First-principles data

Task: estimate the r2SCAN meta-GGA result for Hf3CN2 (space group No. 164) (species: O2).
Answer: exothermicity of the O2 uptake reaction 9.27 eV per molecule and O2 mass uptake (step 1) 1.4 %

Q: What does r2SCAN meta-GGA give for Mg2Rh3Al2 (space group No. 139) (species: O2)?
A: The exothermicity of the O2 uptake reaction is 11.74 eV per molecule and the O2 mass uptake (step 1) is 2.6 %.

Q: What does r2SCAN meta-GGA give for CaPd2Si2 (space group I4/mmm) (species: O2)?
A: The exothermicity of the O2 uptake reaction is 9.63 eV per molecule and the O2 mass uptake (step 1) is 6.9 %.

Q: What does r2SCAN meta-GGA give for BaCaPt (space group Pnma) (species: O2)?
A: The exothermicity of the O2 uptake reaction is 12.19 eV per molecule and the O2 mass uptake (step 1) is 1.1 %.

Task: estimate the r2SCAN meta-GGA result for Hf2CS MAX phase (space group No. 194) (species: O2).
Answer: exothermicity of the O2 uptake reaction 9.51 eV per molecule and O2 mass uptake (step 1) 2.0 %

Q: What does r2SCAN meta-GGA give for Ca2PdSiC6 (space group No. 187) (species: O2)?
A: The exothermicity of the O2 uptake reaction is 10.93 eV per molecule and the O2 mass uptake (step 1) is 6.5 %.

Task: estimate the r2SCAN+rVV10 result for Li4MnZr2Cl12 (space group Cmmm) (species: O2).
Answer: exothermicity of the O2 uptake reaction 10.18 eV per molecule and O2 mass uptake (step 1) 2.3 %